When P substituting for Se (site 2 of 3) in Pb3SnSSe3 (space group Pmm2) (1 in 12) is calculated with LDA, the calculated energy of the lowest unoccupied state relative to the highest occupied state is 0.000 eV.
We ran HSE06 on Ga substituting for Zn in BaLa2ZnO5 (space group I4/mcm) (1 in 4) and found that its calculated energy of the lowest unoccupied state relative to the highest occupied state is 0.000 eV.
When a H dopant on an O site (site 3 of 3) in NaFeSe2O8 (space group C2/m, No. 12) (1 in 24) is calculated with DSH, the calculated energy of the lowest unoccupied state relative to the highest occupied state is 2.779 eV, the total spin magnetic moment of the cell is 14 μB and the largest on-site spin moment is 4.421 μB.
We ran HSE06 on a Ga dopant on a Sn site (site 2 of 2) in SnTaO3 (space group C2, No. 5) (1 in 6) and found that its calculated energy of the lowest unoccupied state relative to the highest occupied state is 0.000 eV.
We ran PBEsol on an Ir dopant on a Sn site in LiNbO3-type zinc metastannate (1 in 8) and found that its calculated energy of the lowest unoccupied state relative to the highest occupied state is 0.000 eV.
We ran HSE06 on ordered AlP0.4As0.6 (space group C2, No. 5) and found that its calculated energy of the lowest unoccupied state relative to the highest occupied state is 2.164 eV.
When an As dopant on a Si site (site 3 of 9) in ordered Sn0.4375Si0.5625 (space group Cm, No. 8) (1 in 27) is calculated with r2SCAN, the calculated energy of the lowest unoccupied state relative to the highest occupied state is 0.000 eV.
When an As dopant on a Se site (site 3 of 5) in Cd6Se5Te (space group Pm, No. 6) (1 in 10) is calculated with PBEsol, the calculated energy of the lowest unoccupied state relative to the highest occupied state is 0.000 eV.
When substitutional Nb in silicon-III (1 in 64) is calculated with r2SCAN, the calculated energy of the lowest unoccupied state relative to the highest occupied state is 0.000 eV.
We ran PBEsol on Ba3NiO4 (space group R-3c) and found that its calculated energy of the lowest unoccupied state relative to the highest occupied state is 0.592 eV.
When pyrite-type lead dioxide is calculated with MS0, the calculated energy of the lowest unoccupied state relative to the highest occupied state is 0.000 eV.
We ran LDA on a Te dopant on a P site (site 3 of 3) in In5GaP3As3 (space group Pmm2, No. 25) (1 in 6) and found that its calculated energy of the lowest unoccupied state relative to the highest occupied state is 0.000 eV.
We ran vdW-DF3-opt2 on a Sb dopant on an Al site in Ti4AlN3 MAX phase (25% Sb) and found that its calculated energy of the lowest unoccupied state relative to the highest occupied state is 0.000 eV.
When a H dopant on an O site (site 3 of 4) in monocalcium aluminate (space group P21/m, No. 11) (6.25% H) is calculated with evGW0@r²SCAN (remark: doubtful), the calculated energy of the lowest unoccupied state relative to the highest occupied state is 2.290 eV.
We ran r2SCAN on a neutral W vacancy defect in lithium indium tungstate (space group C2/c, No. 15) (48-atom cell) and found that its calculated energy of the lowest unoccupied state relative to the highest occupied state is 1.456 eV.
When a Bi dopant on a Pt site (site 4 of 4) in a sheet of ordered PtS0.75Se1.25 (25% Bi) is calculated with PBEsol, the calculated energy of the lowest unoccupied state relative to the highest occupied state is 0.000 eV.
When a Ru dopant on a W site in β-tungsten disilicide (1 in 9) is calculated with HSE06, the calculated energy of the lowest unoccupied state relative to the highest occupied state is 0.000 eV.
We ran r²SCAN+D3(BJ)-ATM on Cl substituting for S in BeCu2SnS4 (space group I-42m) (1 in 16) and found that its calculated energy of the lowest unoccupied state relative to the highest occupied state is 0.000 eV.
When Cu substituting for Mg in Li2Mg2BiAs (space group P-4m2) (1 in 8) is calculated with WC, the calculated energy of the lowest unoccupied state relative to the highest occupied state is 0.000 eV.
We ran r2SCAN on Fe substituting for Si in sillimanite (Al2SiO5) (space group Pnma) (1 in 4) and found that its calculated energy of the lowest unoccupied state relative to the highest occupied state is 0.533 eV.
When B substituting for Al in Ga3AlAs2Sb2 (space group Cmm2) (1 in 4) is calculated with LDA, the calculated energy of the lowest unoccupied state relative to the highest occupied state is 0.099 eV.
We ran HSE06 on a neutral P-on-As antisite defect (site 3 of 4) in In7PAs4Sb2 (space group P1, No. 1) (28-atom cell) and found that its calculated energy of the lowest unoccupied state relative to the highest occupied state is 0.092 eV.
When a Mn dopant on a Cr site in VMo2CrO6 (space group R3, No. 146) (1 in 4) is calculated with mBEEF (remark: doubtful), the calculated energy of the lowest unoccupied state relative to the highest occupied state is 0.000 eV.
We ran HSE06+D3(BJ) on a neutral Zr vacancy defect in Zr2TiS6 (space group P-3m1, No. 164) (36-atom cell) (remark: doubtful: the moment doesn't fit the electron count, so bands are partly filled on this k-mesh) and found that its calculated energy of the lowest unoccupied state relative to the highest occupied state is 0.000 eV, its total spin magnetic moment of the cell is 1 μB and its largest on-site spin moment is 0.341 μB.
When a neutral Re vacancy defect in potassium perrhenate (space group I41/a, No. 88) (24-atom cell) is calculated with DD-r²SCANH, the calculated energy of the lowest unoccupied state relative to the highest occupied state is 2.401 eV, the total spin magnetic moment of the cell is 3 μB and the largest on-site spin moment is 0.731 μB.
When a neutral Mg vacancy (site 2 of 2) in Mg2IrInO6 (space group R3) (40-atom cell) is calculated with PBEsol (remark: not the ground state), the calculated energy of the lowest unoccupied state relative to the highest occupied state is 0.000 eV.
When Y3BiO7 (space group P-1, No. 2) is calculated with PBEsol, the calculated energy of the lowest unoccupied state relative to the highest occupied state is 1.603 eV.
We ran r²SCAN+rVV10 on a Mo dopant on a Sn site in 4H-tin disulfide (1 in 8) and found that its calculated energy of the lowest unoccupied state relative to the highest occupied state is 0.069 eV.
When a S dopant on a N site (site 6 of 7) in In4Ga3N7 (space group Cm, No. 8) (1 in 21) is calculated with PBEsol, the calculated energy of the lowest unoccupied state relative to the highest occupied state is 0.000 eV.
We ran HSEsol on a neutral W vacancy defect (site 1 of 4) in ordered WS0.5Se1.5 (space group P3m1, No. 156) (48-atom cell) (remark: doubtful: a hybrid seldom loses a moment, so this one has probably kept a false state from its start) and found that its calculated energy of the lowest unoccupied state relative to the highest occupied state is 0.000 eV, its total spin magnetic moment of the cell is 0.000 μB and its largest on-site spin moment is 0.179 μB.
We ran PBEsol on a Mn dopant on a Zn site in chalcopyrite zinc tin arsenide (space group I-42d, No. 122) (1 in 8) and found that its calculated energy of the lowest unoccupied state relative to the highest occupied state is 0.000 eV.
We ran GW (G0W0 from HSE06) on a neutral Sc vacancy defect (site 1 of 2) in ordered Sc0.5Al0.5N (space group R3m, No. 160) (32-atom cell) and found that its calculated energy of the lowest unoccupied state relative to the highest occupied state is 1.454 eV.